Calculations on the gas-phase dissociative ionization e⁻ + Si(nBu)Cl3 → SiCl3⁺ + nBu + 2 e⁻ with CCSD(T)//ωB97X-D3(BJ) (remark: not checked against measurements) yield a thermochemical threshold energy at 0 K of 11.79 eV.

With B2GP-PLYP-D3(BJ)//ωB97X-D3(BJ), we obtain for the dissociative (e,2e) ionization of gas-phase Cr(CO)5(OH2) to CO⁺ and neutral Cr(CO)4(OH2) (remark: not checked against measurements) a thermochemical threshold energy at 0 K of 15.51 eV.

With B2GP-PLYP-D3(BJ)//ωB97X-D3(BJ), we obtain for the gas-phase ion-pair formation e⁻ + ZrF(NMe2) → ZrF⁻ + NMe2⁺ (rearranged) + e⁻ (remark: not checked against measurements; a ground state's spin is unsure; spin-contaminated) a thermochemical threshold energy at 0 K of 8.93 eV.

With CCSD(T)//ωB97X-D3(BJ), we obtain for the dissociative (e,2e) ionization of gas-phase ZrCl4(NH3) to NH3⁺ and neutral ZrCl4 (remark: not checked against measurements) a thermochemical threshold energy at 0 K of 11.08 eV.

Calculations on the gas-phase dissociative ionization e⁻ + La(NH2)(NEtMe)2 → La(NEtMe)2 + NH2⁺ + 2 e⁻ with ωB97M-V//ωB97X-D3(BJ) (remark: not checked against measurements) yield a thermochemical threshold energy at 0 K of 15.23 eV.

With PBE0-D3(BJ)//ωB97X-D3(BJ), we obtain for the gas-phase dissociative ionization e⁻ + Sc(NMe2)2(OH) → Sc(NMe2)(OH)⁺ + NMe2 + 2 e⁻ (remark: not checked against measurements) a thermochemical threshold energy at 0 K of 9.12 eV.

With ωB97M-V//ωB97X-D3(BJ), we obtain for the gas-phase dissociative ionization e⁻ + LaCl3(NMe3) → LaCl3⁺ + NMe3 + 2 e⁻ (remark: not checked against measurements) a thermochemical threshold energy at 0 K of 11.62 eV.

With CCSD(T)//ωB97X-D3(BJ), we obtain for dissociative electron capture by CHF2CF2CHF2 in the gas phase giving CHF2CF2 + CHF2⁻ (parent molecule: 1,1,2,2,3,3-hexafluoropropane) (remark: not checked against measurements) a thermochemical threshold energy at 0 K of 3.30 eV.

Calculations on the gas-phase dissociative ionization e⁻ + In(SiMe3)Cl2 → In(SiMe3)Cl + Cl⁺ + 2 e⁻ with CCSD(T)//ωB97X-D3(BJ) (remark: not checked against measurements) yield a thermochemical threshold energy at 0 K of 16.85 eV.

Calculations on the gas-phase dissociative ionization e⁻ + Co(C2Me2)(CO)2(NO) → Co(CO)2(NO)⁺ + MeC≡CMe + 2 e⁻ (C2Me2: 2-butyne) with r2SCAN-D4//ωB97X-D3(BJ) (remark: not checked against measurements) yield a thermochemical threshold energy at 0 K of 9.36 eV.

With B2GP-PLYP-D3(BJ)//ωB97X-D3(BJ), we obtain for the gas-phase dissociative electron attachment e⁻ + Pd(OH)(hfac) → Pd(OH)⁻ + hfac (hfac: hexafluoroacetylacetonato) (remark: not checked against measurements) a thermochemical threshold energy at 0 K of 1.65 eV.

Calculations on fragmentation of vapor-phase TaF4(NiPr2) on electron capture into a structurally rearranged TaF3(NiPr2)⁻ ion and a neutral fluorine atom with PBE0-D3(BJ)//ωB97X-D3(BJ) (remark: not checked against measurements) yield a thermochemical threshold energy at 0 K of 5.04 eV.

Calculations on the gas-phase dissociative electron attachment e⁻ + Ge(NH2)(dmamp) → Ge(dmamp) + NH2⁻ (dmamp: 1-dimethylamino-2-methyl-2-propoxo) with B2GP-PLYP-D3(BJ)//ωB97X-D3(BJ) (remark: not checked against measurements) yield a thermochemical threshold energy at 0 K of 2.84 eV.

Calculations on the gas-phase ion-pair formation e⁻ + Pt(MeCp)HMe2 → Pt(MeCp)Me2⁺ + H⁻ + e⁻ with ωB97M-V//ωB97X-D3(BJ) (remark: not checked against measurements) yield a thermochemical threshold energy at 0 K of 8.82 eV.

Calculations on the gas-phase dissociative ionization e⁻ + HfH(NMe2)3 → HfH(NMe2)2 + NMe2⁺ (rearranged) + 2 e⁻ with B2GP-PLYP-D3(BJ)//ωB97X-D3(BJ) (remark: not checked against measurements) yield a thermochemical threshold energy at 0 K of 10.12 eV.

Calculations on the gas-phase ion-pair formation e⁻ + V(NtBu)H3 → VH3⁻ + NtBu⁺ (rearranged) + e⁻ with ωB97M-V//ωB97X-D3(BJ) (remark: not checked against measurements; unsure, as CCSD(T) disagrees; the double hybrid and the other functionals disagree) yield a thermochemical threshold energy at 0 K of 8.33 eV.

With B2GP-PLYP-D3(BJ)//ωB97X-D3(BJ), we obtain for the gas-phase dissociative ionization e⁻ + Ru(vtms)(CO)3 → Ru(CO)3 + SiMe3(vinyl)⁺ + 2 e⁻ (vtms: vinyltrimethylsilane) (remark: not checked against measurements) a thermochemical threshold energy at 0 K of 10.99 eV.

Calculations on the gas-phase ion-pair formation e⁻ + GeCl2(NMe3) → GeCl(NMe3)⁺ + Cl⁻ + e⁻ with CCSD(T)//ωB97X-D3(BJ) (remark: not checked against measurements) yield a thermochemical threshold energy at 0 K of 6.60 eV.

With ωB97M-V//ωB97X-D3(BJ), we obtain for the gas-phase ion-pair formation e⁻ + MnCp(CO)2(CNMe) → Mn(CO)2(CNMe)⁺ + Cp⁻ + e⁻ (CNMe: methyl isocyanide) (remark: not checked against measurements; the double hybrid and the other functionals disagree) a thermochemical threshold energy at 0 K of 7.93 eV.

Calculations on the gas-phase dissociative ionization e⁻ + LaH(NEtMe)2 → La(NEtMe)2 + H⁺ + 2 e⁻ with ωB97M-V//ωB97X-D3(BJ) (remark: not checked against measurements) yield a thermochemical threshold energy at 0 K of 16.51 eV.

With CCSD(T)//ωB97X-D3(BJ), we obtain for ion-pair production in the gas phase (e + HfCl3(O2CH) → HfCl2(O2CH)⁺ + Cl⁻ + e) (remark: not checked against measurements) a thermochemical threshold energy at 0 K of 8.34 eV.

Calculations on the gas-phase dissociative electron attachment e⁻ + GaMe(NHtBu) → Ga(NHtBu) + CH3⁻ with CCSD(T)//ωB97X-D3(BJ) (remark: not checked against measurements) yield a thermochemical threshold energy at 0 K of 1.04 eV.

With CCSD(T)//ωB97X-D3(BJ), we obtain for the gas-phase dissociative ionization e⁻ + Mg(NMe2)2 → Mg(NMe2)⁺ + NMe2 + 2 e⁻ (remark: not checked against measurements; a ground state's spin is unsure) a thermochemical threshold energy at 0 K of 9.95 eV.

With B2GP-PLYP-D3(BJ)//ωB97X-D3(BJ), we obtain for the gas-phase dissociative ionization e⁻ + Sn(NMe2) → Sn + NMe2⁺ (rearranged) + 2 e⁻ (remark: not checked against measurements; an atom's spin-orbit lowering may be too small) a thermochemical threshold energy at 0 K of 8.34 eV.